Calculated properties

At the PBEsol with spin-orbit coupling level, CaAgBi (Pnma, No. 62) shows an Eg (PBEsol+SOC) of 0.00 eV.